Calculations on tetragonal Lu3ZnN (P4/mmm, #123) with SCAN+rVV10 (remark: doubtful: the cell isn't fully relaxed) yield a volume of 18.5 Å^3/atom.